Relaxed structures from a DFT study of one CH4 molecule in amorphous GeSe2

They can include metastable forms, forms that only their symmetry keeps from distorting, and reference structures, such as a clean host or a free molecule. Many lattices were held, and may come from another functional. Learned potentials proposed many of the starting structures, and made any amorphous part.

A cell of the film with one added CH4 (1 C, 34 Ge, 4 H and 68 Se atoms), relaxed in r2SCAN+rVV10:
107
Lattice="14.7423 -0.069 0.022 -0.0664 14.4732 -0.4924 0.0221 -0.4959 14.7514" pbc="T T T"
Se 14.6 9.952 -0.264
Se 4.902 13.577 -0.052
Se 2.791 5.688 0.127
Se 5.65 2.905 0.162
Se 6.359 6.366 0.645
Se 10.601 1.751 0.75
Se 3.681 9.757 0.687
Ge 6.892 12.655 0.819
Se 2.352 1.804 1.052
Se 10.191 5.793 1.24
Ge 1.5 10.438 1.39
Ge 4.633 1.211 1.511
Ge 4.325 6.209 1.867
H 0.649 4.444 2.059
Ge 10.268 3.622 2.194
Ge 8.007 5.701 2.225
Se 6.341 10.81 2.228
Se 1.941 12.662 2.164
Se 8.351 13.832 2.28
Ge 3.467 8.389 2.625
Se 13.06 11.519 2.651
C 0.592 4.965 3.016
H 14.588 5.691 2.974
Se 1.141 8.748 3.028
Se 8.055 3.498 3.087
H 1.568 5.395 3.25
Se 9.924 10.318 3.246
Ge 14.675 13.07 3.368
Se 13.977 0.798 3.478
Ge 8.083 11.776 3.476
Se 12.102 3.554 3.686
Se 4.67 4.816 3.738
Se 5.196 1.318 3.758
H 0.327 4.258 3.801
Se 7.923 7.451 3.775
Se 11.798 7.551 4.395
Ge 11.451 11.703 4.377
Ge 2.996 0.514 4.549
Se 4.708 8.89 4.606
Se 10.751 13.974 4.709
Ge 11.782 5.332 5.225
Ge 4.794 6.61 5.317
Se 7.471 11.909 5.748
Se 0.235 13.258 5.692
Ge 14.705 1.059 5.763
Se 1.89 2.439 5.813
Ge 8.409 6.679 5.944
Se 3.92 13.689 5.893
Ge 8.907 13.714 6.23
Se 7.659 1.233 6.376
Se 13.854 5.374 6.38
Se 9.835 4.845 6.488
Se 2.844 6.147 6.542
Ge 11.258 8.655 6.456
Se 12.157 10.856 6.488
Se 8.954 8.759 6.903
Se 6.383 6.016 6.978
Se 12.991 1.648 7.317
Ge 5.582 0.504 7.488
Ge 13.7 3.767 8.077
Se 4.488 2.486 8.441
Se 9.885 13.424 8.399
Ge 3.261 7.421 8.489
Se 12.37 8.033 8.473
Se 1.099 8.333 8.558
Se 5.016 9.053 8.567
Se 6.12 13.463 8.672
Se 1.244 3.754 8.77
Se 2.593 11.986 9.169
Se 8.368 2.424 9.308
Se 8.956 6.187 9.723
Ge 11.331 6.29 9.714
Se 12.139 4.073 9.822
Ge 8.15 0.122 9.881
Se 3.835 5.979 10.294
Ge 4.009 10.414 10.25
Se 8.901 9.952 10.592
Ge 1.697 5.076 10.721
Se 0.224 0.042 10.769
Ge 4.417 2.292 10.807
Ge 0.922 8.628 10.887
Se 14.031 10.286 11.013
Ge 2.18 13.483 10.976
Ge 9.396 7.797 11.435
Se 5.581 11.749 11.43
Ge 7.999 2.617 11.624
Se 11.656 0.961 11.808
Se 5.933 3.793 11.875
Se 0.205 6.535 11.876
Se 11.649 7.249 11.889
Se 2.357 3.017 12.016
Se 2.947 9.172 11.972
Se 4.241 0.272 12.051
Se 8.025 0.32 12.257
Ge 7.248 10.325 12.256
Ge 13.707 0.308 12.8
Se 9.39 4.01 12.921
Se 6.279 8.281 12.921
Ge 14.705 11.321 13.029
Se 2.018 12.567 13.147
Ge 11.092 2.496 13.527
Se 8.39 7.449 13.526
Se 13.051 12.889 13.652
Se 13.053 3.835 13.761
Se 8.457 11.557 13.856
Se 14.343 1.999 14.43
Ge 3.416 2.953 14.425

A cell of the film with one added CH4 (1 C, 34 Ge, 4 H and 68 Se atoms), relaxed in r2SCAN+rVV10:
107
Lattice="14.7423 -0.069 0.022 -0.0664 14.4732 -0.4924 0.0221 -0.4959 14.7514" pbc="T T T"
Se 14.572 9.931 -0.256
Se 4.887 13.52 -0.076
Se 5.606 2.851 0.197
Se 2.657 5.559 0.303
Se 6.347 6.272 0.61
Se 10.671 1.792 0.746
Se 3.674 9.74 0.701
Ge 6.884 12.63 0.805
Se 2.311 1.702 1.073
Se 10.199 5.843 1.181
Ge 1.468 10.342 1.417
Ge 4.599 1.132 1.515
Ge 4.34 6.118 1.879
Ge 10.378 3.691 2.162
Ge 8.032 5.683 2.19
Se 6.327 10.792 2.22
Se 1.926 12.548 2.27
Se 8.314 13.839 2.265
Ge 3.488 8.304 2.588
Se 13.041 11.505 2.698
Se 1.123 8.479 2.87
Se 8.179 3.503 3.098
Se 9.888 10.344 3.258
Se 13.93 0.785 3.389
Ge 14.641 13.077 3.394
Ge 8.042 11.791 3.476
Se 12.305 3.763 3.553
Se 7.945 7.442 3.732
Se 5.177 1.247 3.755
Se 4.706 4.763 3.768
Se 11.826 7.674 4.38
Ge 11.401 11.748 4.382
Ge 2.95 0.52 4.538
Se 4.728 8.838 4.562
Se 10.693 14.02 4.686
H 1.977 10.881 5.006
Ge 11.876 5.446 5.172
Ge 4.828 6.575 5.322
Ge 14.641 1.168 5.658
Se 1.851 2.517 5.696
H 0.433 10.263 5.668
Se 7.416 11.941 5.742
Se 0.145 13.403 5.714
C 1.512 10.331 5.829
Ge 8.451 6.671 5.9
H 1.935 9.326 5.861
Se 3.83 13.742 5.94
Ge 8.852 13.749 6.213
Se 13.944 5.515 6.328
Se 7.602 1.267 6.372
Se 9.939 4.872 6.421
Ge 11.242 8.725 6.454
Se 12.069 10.95 6.522
Se 2.891 6.121 6.571
H 1.709 10.847 6.769
Se 8.933 8.76 6.875
Se 6.443 5.992 6.962
Se 12.926 1.826 7.176
Ge 5.534 0.538 7.499
Ge 13.746 3.878 7.998
Se 9.848 13.443 8.371
Se 4.486 2.528 8.472
Ge 3.276 7.393 8.525
Se 12.361 8.104 8.468
Se 1.085 8.231 8.626
Se 5 9.052 8.558
Se 6.09 13.488 8.67
Se 1.256 3.757 8.755
Se 2.604 11.982 9.207
Se 8.351 2.446 9.313
Se 8.981 6.19 9.707
Ge 11.353 6.332 9.694
Se 12.204 4.138 9.77
Ge 8.127 0.141 9.87
Se 3.854 5.952 10.329
Ge 4.02 10.4 10.265
Se 8.909 9.942 10.588
Ge 1.703 5.06 10.733
Se 0.24 0.019 10.786
Ge 4.406 2.291 10.835
Ge 0.942 8.59 10.945
Se 14.061 10.265 11.024
Ge 2.191 13.47 11.017
Ge 9.407 7.79 11.434
Se 5.605 11.742 11.414
Ge 7.996 2.616 11.633
Se 11.676 0.963 11.789
Se 5.927 3.773 11.923
Se 11.663 7.258 11.882
Se 2.344 3.002 12.03
Se 0.244 6.507 11.954
Se 2.98 9.154 11.995
Se 4.25 0.264 12.075
Se 8.033 0.316 12.249
Ge 7.262 10.317 12.256
Ge 13.715 0.306 12.806
Se 9.4 4.01 12.911
Se 6.283 8.28 12.932
Ge 14.7 11.308 13.048
Se 2.023 12.531 13.175
Ge 11.118 2.508 13.499
Se 8.392 7.432 13.521
Se 13.082 3.846 13.712
Se 13.054 12.89 13.662
Se 8.469 11.545 13.858
Se 14.355 2.013 14.418
Ge 3.363 2.877 14.471

A cell of the film with one added CH4 (1 C, 34 Ge, 4 H and 68 Se atoms), relaxed in r2SCAN+rVV10:
107
Lattice="14.7423 -0.069 0.022 -0.0664 14.4732 -0.4924 0.0221 -0.4959 14.7514" pbc="T T T"
Se 14.674 9.946 -0.24
C 11.167 9.775 -0.088
Se 4.907 13.543 -0.07
H 10.113 9.507 -0.019
Se 5.594 2.895 0.206
H 11.782 8.982 0.345
Se 2.602 5.576 0.377
H 11.332 10.704 0.459
Se 10.625 1.813 0.736
Se 6.262 6.352 0.689
Se 3.713 9.699 0.748
Ge 6.877 12.605 0.821
Se 2.32 1.705 1.102
Se 10.13 5.884 1.173
Ge 1.545 10.431 1.429
Ge 4.617 1.156 1.524
Ge 4.265 6.156 1.968
Ge 10.326 3.723 2.135
Ge 7.979 5.722 2.22
Se 1.965 12.66 2.192
Se 8.355 13.811 2.24
Se 6.335 10.793 2.273
Ge 3.459 8.36 2.703
Se 13.077 11.502 2.694
Se 8.139 3.53 3.095
Se 1.137 8.757 3.082
Se 9.915 10.329 3.32
Se 13.945 0.785 3.427
Ge 14.681 13.078 3.369
Se 12.272 3.759 3.5
Ge 8.075 11.792 3.497
Se 5.218 1.267 3.76
Se 4.709 4.779 3.821
Se 7.923 7.475 3.77
Se 11.849 7.662 4.367
Ge 11.454 11.732 4.407
Ge 2.993 0.549 4.551
Se 4.715 8.868 4.669
Se 10.73 14 4.709
Ge 11.882 5.427 5.14
Ge 4.849 6.588 5.38
Ge 14.688 1.114 5.692
Se 1.866 2.51 5.735
Se 0.241 13.327 5.688
Se 7.431 11.95 5.756
Ge 8.47 6.696 5.922
Se 3.86 13.753 5.943
Ge 8.89 13.733 6.24
Se 13.956 5.438 6.292
Se 7.644 1.255 6.387
Se 9.942 4.867 6.387
Ge 11.292 8.708 6.453
Se 12.165 10.916 6.527
Se 2.912 6.094 6.61
Se 8.988 8.779 6.893
Se 6.475 6.018 7.01
Se 12.963 1.742 7.204
Ge 5.565 0.54 7.512
Ge 13.748 3.824 7.984
Se 12.407 8.022 8.444
Se 9.874 13.426 8.404
Se 4.511 2.537 8.477
Ge 3.274 7.409 8.534
Se 1.114 8.332 8.566
Se 5.016 9.046 8.592
Se 6.104 13.472 8.674
Se 1.259 3.734 8.757
Se 2.566 11.98 9.16
Se 8.357 2.421 9.323
Se 8.964 6.115 9.584
Ge 11.333 6.272 9.642
Se 12.201 4.087 9.746
Ge 8.139 0.119 9.89
Ge 3.983 10.418 10.249
Se 3.813 5.983 10.361
Se 8.84 9.877 10.583
Ge 1.671 5.059 10.727
Se 0.214 0.044 10.762
Ge 4.402 2.312 10.842
Ge 0.904 8.618 10.893
Ge 2.171 13.488 10.961
Se 13.989 10.252 11.056
Ge 9.309 7.69 11.347
Se 5.568 11.739 11.418
Ge 7.988 2.603 11.639
Se 11.664 0.938 11.793
Se 11.564 7.172 11.841
Se 5.933 3.787 11.921
Se 0.166 6.527 11.858
Se 4.236 0.266 12.043
Se 2.917 9.195 11.985
Se 2.341 3.023 12.055
Ge 7.176 10.246 12.238
Se 8.023 0.304 12.268
Ge 13.709 0.291 12.801
Se 6.129 8.2 12.773
Se 9.41 4.007 12.881
Ge -0.026 11.379 13.024
Se 2.014 12.58 13.132
Se 8.181 7.22 13.352
Ge 11.117 2.502 13.485
H 11.464 9.428 13.615
Se 13.087 3.831 13.702
Se 13.053 12.875 13.661
Se 8.402 11.449 13.846
Se 14.343 1.99 14.423
Ge 3.342 2.909 14.512

A cell of the film with one added CH4 (1 C, 34 Ge, 4 H and 68 Se atoms), relaxed in r2SCAN+rVV10:
107
Lattice="14.7423 -0.069 0.022 -0.0664 14.4732 -0.4924 0.0221 -0.4959 14.7514" pbc="T T T"
Se 14.629 9.963 -0.26
Se 4.928 13.559 -0.087
Se 5.592 2.913 0.203
H 12.767 7.147 0.151
Se 2.589 5.583 0.376
Se 10.619 1.797 0.718
Se 6.25 6.365 0.685
H 14.45 7.082 0.738
Se 3.676 9.701 0.735
Ge 6.896 12.622 0.814
C 13.401 7.108 1.04
Se 2.321 1.709 1.092
Se 10.084 5.852 1.17
Ge 1.509 10.43 1.426
Ge 4.62 1.166 1.516
H 13.173 6.208 1.616
H 13.217 7.992 1.654
Ge 4.25 6.175 1.965
Ge 10.294 3.696 2.129
Se 1.932 12.674 2.143
Ge 7.944 5.691 2.221
Se 6.332 10.793 2.237
Se 8.352 13.813 2.263
Ge 3.465 8.388 2.715
Se 13.05 11.508 2.655
Se 8.107 3.496 3.091
Se 1.168 8.825 3.161
Se 9.914 10.313 3.265
Ge 14.659 13.08 3.343
Se 13.922 0.792 3.432
Se 12.224 3.726 3.519
Ge 8.071 11.769 3.478
Se 5.204 1.268 3.756
Se 4.701 4.787 3.811
Se 7.931 7.441 3.779
Se 11.825 7.631 4.389
Ge 11.439 11.714 4.38
Ge 2.974 0.546 4.534
Se 4.755 8.873 4.665
Se 10.723 13.984 4.701
Ge 11.85 5.396 5.163
Ge 4.85 6.59 5.375
Ge 14.676 1.101 5.699
Se 1.851 2.501 5.736
Se 7.435 11.916 5.74
Se 0.229 13.307 5.664
Ge 8.455 6.662 5.934
Se 3.844 13.746 5.925
Ge 8.874 13.717 6.22
Se 13.93 5.41 6.3
Se 7.63 1.239 6.366
Se 9.923 4.843 6.431
Ge 11.268 8.69 6.462
Se 12.142 10.898 6.504
Se 2.897 6.127 6.588
Se 8.964 8.753 6.897
Se 6.456 5.984 7.012
Se 12.964 1.715 7.239
Ge 5.551 0.532 7.492
Ge 13.737 3.809 8.007
Se 9.854 13.41 8.385
Se 4.5 2.531 8.461
Ge 3.286 7.418 8.525
Se 12.407 8.038 8.453
Se 1.128 8.342 8.568
Se 5.044 9.04 8.595
Se 6.093 13.469 8.656
Se 1.258 3.745 8.753
Se 2.605 11.975 9.16
Se 8.352 2.417 9.297
Se 8.982 6.154 9.663
Ge 11.353 6.301 9.687
Se 12.188 4.098 9.767
Ge 8.128 0.116 9.87
Se 3.828 5.979 10.339
Ge 4.022 10.417 10.256
Se 8.87 9.905 10.581
Se 0.241 0.039 10.739
Ge 1.682 5.069 10.722
Ge 4.406 2.317 10.828
Ge 0.932 8.63 10.895
Se 14.032 10.278 11.033
Ge 2.194 13.487 10.955
Ge 9.362 7.745 11.408
Se 5.6 11.754 11.42
Ge 7.993 2.606 11.613
Se 11.663 0.921 11.765
Se 5.94 3.791 11.904
Se 0.197 6.542 11.874
Se 11.62 7.233 11.88
Se 4.249 0.277 12.039
Se 2.347 3.031 12.046
Se 2.953 9.189 11.985
Se 8.025 0.31 12.247
Ge 7.23 10.292 12.254
Ge 13.714 0.282 12.768
Se 9.42 4.004 12.856
Se 6.218 8.253 12.874
Ge -0.01 11.396 13.013
Se 2.034 12.587 13.129
Ge 11.111 2.482 13.462
Se 8.305 7.354 13.469
Se 13.059 12.878 13.638
Se 13.086 3.798 13.657
Se 8.459 11.486 13.864
Se 14.345 1.973 14.394
Ge 3.339 2.919 14.507

A cell of the film with one added CH4 (1 C, 34 Ge, 4 H and 68 Se atoms), relaxed in r2SCAN+rVV10:
107
Lattice="14.7423 -0.069 0.022 -0.0664 14.4732 -0.4924 0.0221 -0.4959 14.7514" pbc="T T T"
Se 14.618 10.03 -0.178
Se 4.904 13.66 0.047
Se 5.681 2.979 0.236
Se 2.866 5.794 0.17
Se 6.42 6.434 0.716
Se 10.64 1.836 0.846
Se 3.698 9.86 0.762
Ge 6.908 12.751 0.901
Se 2.374 1.918 1.142
Se 10.244 5.873 1.334
Ge 1.513 10.514 1.482
Ge 4.651 1.304 1.596
H 0.297 5.34 1.943
Ge 4.383 6.304 1.932
Ge 10.312 3.703 2.293
Ge 8.057 5.783 2.31
Se 6.366 10.892 2.295
Se 1.959 12.732 2.277
Se 8.358 13.925 2.373
Ge 3.508 8.478 2.691
Se 13.082 11.588 2.756
C 0.58 5.115 2.972
H 1.63 5.37 3.128
Se 1.176 8.791 3.094
Se 8.094 3.583 3.176
H 0.443 4.052 3.178
Se 9.933 10.403 3.331
Ge -0.052 13.214 3.451
Se 13.979 0.868 3.565
Ge 8.093 11.863 3.559
H 14.705 5.633 3.675
Se 5.211 1.42 3.843
Se 12.131 3.636 3.803
Se 4.69 4.911 3.809
Se 7.948 7.53 3.858
Se 11.813 7.635 4.491
Ge 11.459 11.782 4.467
Ge 3.007 0.613 4.623
Se 4.74 8.984 4.678
Se 10.765 14.055 4.796
Ge 11.794 5.42 5.331
Ge 4.809 6.704 5.391
Ge 14.716 1.156 5.844
Se 7.478 11.993 5.831
Se 0.252 13.358 5.795
Se 1.895 2.544 5.868
Ge 8.421 6.766 6.034
Se 3.926 13.793 5.977
Ge 8.917 13.796 6.315
Se 7.678 1.321 6.461
Se 13.867 5.463 6.483
Se 9.847 4.937 6.594
Se 2.852 6.253 6.61
Ge 11.27 8.74 6.551
Se 12.159 10.944 6.584
Se 8.964 8.846 6.994
Se 6.391 6.099 7.056
Se 13.009 1.736 7.409
Ge 5.598 0.599 7.569
Ge 13.715 3.854 8.175
Se 4.513 2.583 8.524
Se 9.895 13.51 8.483
Ge 3.276 7.513 8.565
Se 12.379 8.12 8.572
Se 1.113 8.425 8.641
Se 5.032 9.142 8.642
Se 6.135 13.558 8.755
Se 1.26 3.842 8.856
Se 2.614 12.072 9.258
Se 8.391 2.519 9.395
Se 8.97 6.284 9.839
Ge 11.346 6.376 9.815
Se 12.147 4.155 9.915
Ge 8.165 0.217 9.963
Ge 4.03 10.496 10.333
Se 3.857 6.064 10.364
Se 8.934 10.05 10.679
Ge 1.72 5.164 10.803
Se 0.241 0.116 10.878
Ge 4.432 2.379 10.889
Ge 0.943 8.715 10.971
Se 14.057 10.381 11.102
Ge 2.204 13.563 11.071
Ge 9.432 7.902 11.54
Se 5.601 11.835 11.511
Ge 8.015 2.709 11.711
Se 11.682 1.036 11.914
Se 5.947 3.883 11.958
Se 0.228 6.621 11.957
Se 11.683 7.341 11.983
Se 4.261 0.361 12.141
Se 2.375 3.104 12.099
Se 2.974 9.242 12.051
Se 8.041 0.412 12.339
Ge 7.28 10.43 12.341
Ge 13.737 0.401 12.915
Se 9.401 4.093 13.024
Se 6.326 8.392 13.046
Ge -0.011 11.474 13.104
Se 2.057 12.632 13.237
Ge 11.111 2.582 13.62
Se 8.448 7.58 13.644
Se 13.066 3.931 13.841
Se 13.099 12.984 13.778
Se 8.478 11.682 13.933
Se 14.369 2.111 14.527
Ge 3.45 3.046 14.5

A cell of the film with one added CH4 (1 C, 34 Ge, 4 H and 68 Se atoms), relaxed in r2SCAN+rVV10:
107
Lattice="14.7423 -0.069 0.022 -0.0664 14.4732 -0.4924 0.0221 -0.4959 14.7514" pbc="T T T"
Se 14.55 9.768 -0.287
Se 4.871 13.37 -0.133
Se 5.57 2.702 0.137
Se 2.631 5.411 0.256
Se 6.327 6.118 0.565
Se 10.671 1.622 0.719
Se 3.652 9.582 0.655
Ge 6.87 12.483 0.744
Se 2.283 1.55 1.025
Se 10.18 5.672 1.132
Ge 1.45 10.184 1.382
Ge 4.572 0.981 1.459
Ge 4.318 5.961 1.829
Ge 10.358 3.525 2.124
Ge 8.012 5.52 2.143
Se 6.318 10.639 2.152
Se 1.906 12.395 2.224
Se 8.296 13.69 2.21
Ge 3.473 8.146 2.543
Se 13.028 11.335 2.666
Se 1.11 8.324 2.84
Se 8.155 3.34 3.051
Se 9.872 10.194 3.212
Se 13.898 0.618 3.348
Ge 8.024 11.64 3.418
Ge 14.624 12.916 3.354
Se 12.288 3.605 3.51
Se 5.153 1.083 3.7
Se 4.687 4.605 3.719
Se 7.948 7.282 3.683
Se 11.823 7.518 4.343
Ge 11.385 11.591 4.344
Ge 2.924 0.369 4.488
Se 4.736 8.674 4.502
Se 10.672 13.863 4.645
H 2.03 10.751 4.981
Ge 11.856 5.287 5.129
Ge 4.81 6.417 5.273
Ge 14.609 1.004 5.616
Se 1.813 2.363 5.645
H 0.47 10.122 5.595
Se 7.386 11.78 5.681
Se 0.128 13.241 5.674
H 1.967 9.182 5.81
C 1.545 10.188 5.783
Ge 8.432 6.51 5.852
Se 3.801 13.589 5.888
Ge 8.825 13.583 6.163
Se 7.577 1.104 6.322
Se 13.917 5.346 6.296
Se 9.919 4.712 6.376
Ge 11.225 8.565 6.414
Se 2.861 5.976 6.511
Se 12.049 10.791 6.487
H 1.719 10.688 6.736
Se 8.914 8.6 6.826
Se 6.424 5.831 6.913
Se 12.892 1.655 7.135
Ge 5.508 0.378 7.449
Ge 13.709 3.706 7.96
Se 9.811 13.27 8.323
Se 4.455 2.365 8.422
Se 12.332 7.938 8.433
Ge 3.242 7.239 8.473
Se 4.968 8.894 8.511
Se 1.05 8.08 8.578
Se 6.054 13.326 8.621
Se 1.223 3.592 8.709
Se 2.57 11.818 9.168
Se 8.322 2.283 9.266
Se 12.174 3.969 9.736
Se 8.948 6.017 9.661
Ge 11.32 6.162 9.652
Ge 8.094 -0.023 9.819
Ge 3.987 10.235 10.224
Se 3.818 5.791 10.273
Se 8.87 9.768 10.528
Ge 1.667 4.901 10.684
Se 0.206 -0.15 10.756
Ge 4.368 2.128 10.784
Ge 0.907 8.43 10.899
Se 14.026 10.105 10.995
Ge 2.16 13.304 10.979
Ge 9.372 7.621 11.385
Se 5.573 11.579 11.366
Ge 7.958 2.446 11.585
Se 11.638 0.776 11.766
Se 11.628 7.091 11.839
Se 5.891 3.612 11.867
Se 0.206 6.346 11.904
Se 4.214 0.104 12.031
Se 2.308 2.841 11.981
Se 2.948 8.982 11.95
Se 7.995 0.146 12.197
Ge 7.238 10.161 12.205
Ge 13.689 0.144 12.778
Se 9.352 3.829 12.887
Se 6.259 8.132 12.906
Ge 14.675 11.146 13.018
Se 2.005 12.358 13.135
Ge 11.083 2.335 13.463
Se 8.369 7.275 13.479
Se 13.04 3.687 13.655
Se 13.044 12.737 13.652
Se 8.452 11.402 13.792
Se 14.331 1.87 14.37
Ge 3.327 2.728 14.419
